Simulation summary

- Re4S2Se3Te3 (space group P3m1): optB88-vdW DOS near EF (about ±0.4 eV) 0.829 states/eV per atom
- InGaAlSb3 (space group P3m1): GGA-PBE (remark: doubtful) elastic modulus C44 21.55 GPa, Poisson's ratio from the Hill-averaged bulk and shear moduli 0.289, Vickers hardness (empirical model) 3.219 GPa, longitudinal wave velocity of the polycrystalline aggregate 3.832 km/s, isotropic aggregate VS 2.088 km/s, elastic Debye temperature θD 216.9 K
- InGa3TeSe3 (space group P3m1), external pressure of 6 GPa: r²SCAN+D4 (remark: without LO-TO splitting) highest phonon wavenumber at q = 0 (without LO–TO splitting) 323 cm-1
- orthorhombic ZnSiN2 (space group Pna21): CHGNet 0.3.0 (machine-learned potential) cell volume per atom 10.6 Å3/atom
- wurtzite AlN (space group P63mc), +3.6% shear strain between [0001] and [11-20]: r²SCAN mean NN distance 1.880 Å, minimum distance from Al to its nearest neighbors 1.880 Å, distance from aluminum to the furthest atom in its first coordination sphere 1.899 Å
- BiPTa2O4Te4 (space group Cm): PW91 (remark: doubtful: the gap is so narrow that the bands may be inverted) hole effective mass (harmonic mean over directions) 0.247 m0
- ordered AlP0.75As0.25 (space group Cm), +1.2% (001) biaxial strain: r²SCAN theoretical energy band gap 1.76 eV
- ScBi2FeO6 (space group R3), -1% (0001) biaxial strain: SevenNet-0 (machine-learned potential) strain energy per atom 1.752 meV/atom, average in-plane stress (σxx + σyy)/2 (tensile > 0) -2.115 GPa
- cubic lanthanum aluminium oxide, uniaxial strain ε = -1.5% along [111]: HSE theoretical lowest direct bandgap 4.957 eV [measured: unstrained LaAlO3 (perovskite, R-3c): band gap 5.6 eV]
- WSiC2 (space group P3m1): GGA-PBE cell volume per atom 11.8 Å3/atom
- InGaAlAs3 (space group P63mc): r²SCAN isotropic aggregate VS 2.781 km/s, elastic Debye temperature θD 316.3 K
- Zr2FePt3 (space group R-3m): r²SCAN (remark: doubtful) DOS near EF (about ±0.2 eV) 1.231 states/eV per atom
- Hf3Ta2 (space group P3m1): GGA-PBEsol E_form 0.21 eV/atom
- HfNb2VC4 (space group R3m), +1% (0001) biaxial strain: GGA-PBE DOS near EF (about ±0.2 eV) 0.432 states/eV per atom, strain energy per atom 3.788 meV/atom, average in-plane stress (σxx + σyy)/2 (tensile > 0) 5.450 GPa
- CsCl-type AlNi, lattice fixed to that of AlCu: GGA-PBEsol net magnetic moment μ 0.00 Bohr magnetons per atom
- wurtzite magnesium telluride, (0001) in-plane biaxial strain of +1.5%, no out-of-plane cell relaxation: GGA-PBE me* 0.17 m0